Simulation summary

[r2SCAN+D4] Mg₅ZnO₆ (space group P4/mmm), substitutional Au impurity at the Zn site (AuZn), 1 in 4 (remark: doubtful): net spin moment of the cell = 0.375 μB, largest spin moment on one atom = 0.198 μB
[DFT (PBEsol)] Ba₂CuBiO₆ (space group I4/mmm), neutral O-site vacancy (VO) (site 1 of 2), 40-atom cell (remark: doubtful): net spin moment of the cell = 0.370 μB, largest spin moment on one atom = 0.153 μB
[DFT (r2SCAN)] Cu₂MnSiS₄ (space group Pmn2₁), substitutional Te impurity at the S site (TeS) (site 2 of 3), 1 in 16: net spin moment of the cell = 20 μB, largest spin moment on one atom = 4.340 μB
[DFT (r2SCAN)] M'-YTaO₄ (space group P2/c), substitutional Sn impurity at the Y site (SnY), 1 in 4: net spin moment of the cell = 1 μB, largest spin moment on one atom = 0.242 μB